First-principles data

We ran DFT-HSE06 on the (1 1 1) facet of Cu3Au-type Mn3Sb (8.7 Å thick film) (remark: doubtful: it includes the strain energy of another functional's geometry) and found that its surface energy per unit area is 1.46 J/m2.
When AgAlCd2Se4 [No. 121] is calculated with DFT-PBEsol, the bulk modulus is 56 GPa.
We ran DFT-PBEsol on the (1 1 1) facet of H2Np [No. 225] (14.8 Å thick film) (remark: not the ground state) and found that its slab thickness between the outermost nuclei is 13.62 Å and its smallest interatomic separation is 2.179 Å.
When NbMoN2 [P-6m2] is calculated with r²SCAN+SOC, the near-Fermi-level density of states (DOS, window half-width ≈ 0.4 eV) is 0.430 states/eV per atom.
When Y_{Sr} in AlBaFO4Sr2 [No. 140] (1 of 8 replaced) is calculated with DFT-PBEsol, the substitution energy E_sub is 1.45 eV.
We ran DFT-r2SCAN on the (010) surface of GaAlAsSb [Pmm2] (18.8 Å film) and found that its ionization energy is 4.91 eV.
We ran DFT-r2SCAN on V_{Ag}^0 in AgPtSc [No. 129] (24-site supercell) and found that its near-Fermi-level density of states (DOS, window half-width ≈ 0.4 eV) is 0.509 states/eV per atom.
When the (1 0 1) facet of O4OsRb2 [No. 121] (10.2 Å thick film) is calculated with DFT-PBEsol, the ionization energy is 4.44 eV.
When v_{Fe}^0 in FeMoV6 [No. 200] (32-atom cell, chemical potentials of the pure elements) is calculated with DFT-PBEsol, the energy of formation is 3.84 eV.
We ran rigid-ion Morse (force field) on the (1 0 0) facet of rutile GeO2 (8.9 Å thick film) and found that its surface energy per unit area is 2.10 J/m2.
When V_{Au}^0 (site 1 of 5) in Au5Ge3Sr4 [No. 8] (36-atom cell, chemical potentials of the pure elements) is calculated with DFT-r2SCAN, the energy of formation is 1.16 eV.
We ran TM on a (100)-cut slab of IrNiSb2Sr (around 11 Å in thickness, indices relative to the ordered structure's axes) and found that its work function is 3.96 eV.
We ran DFT (LDA) on the (1 0 0) facet of PtTe5 [No. 10] (15.3 Å thick film) (remark: doubtful: it includes the strain energy of another functional's geometry) and found that its surface energy per unit area is 0.42 J/m2.
When the (010) surface of La2RhSn4 [Amm2] (9.2 Å film) is calculated with optB88-vdW, the work function is 3.60 eV.
When CsRbCdSnTe4 [I222] is calculated with LC-ωPBE (remark: doubtful: it includes the strain energy of another functional's geometry), the excess enthalpy over a mechanical mixture of I-42m Rb2CdSnTe4 and I-42m Cs2CdSnTe4 is 3.011 meV per atom.
We ran BLYP on a (10-10)-cut slab of Fe2Ge (thickness ~11 Å, Pt replacing the outermost Fe atoms) and found that its calculated E_g is 0.00 eV.
We ran DFT-PBEsol on ZnSiSb2 [I-42d] and found that its bulk modulus is 57 GPa.
We ran DFT-PBEsol on the (11-20) facet of PtU [No. 166] (8.5 Å thick film) and found that its work function is 3.67 eV.
We ran DFT-r2SCAN on B8Cr4Nb3Ta [No. 8] and found that its calculated E_g is 0.00 eV.
When the (0 1 0) facet of Al2FeLiO6 [No. 12] (8.4 Å thick film) is calculated with DFT-PBEsol (remark: not the ground state), the surface energy per unit area is 1.45 J/m2.
When the (0 1 0) facet of CCl2Eu2N2 [No. 12] (10.3 Å thick film) is calculated with DFT-r2SCAN, the largest atomic spin magnetic moment is 6.843 Bohr magnetons.
When GePtSi [No. 123] is calculated with MACE-MPA-0 (machine-learned potential), the atomic volume is 17.5 Å³ per atom.
We ran SOGGA on W substituting for Ta in TaRh [P21/m] (1 in 16) and found that its near-Fermi-level density of states (DOS, window half-width ≈ 0.4 eV) is 0.732 states/eV per atom.
We ran r²SCAN+D3(BJ) on a neutral Hf vacancy (site 2 of 2) in Hf2ZrVSe8 [P2/m] (24-atom cell, from the pure elements) (remark: doubtful: the run may have ended in a false, metastable or unconverged electronic or spin state) and found that its energy of formation is 7.88 eV.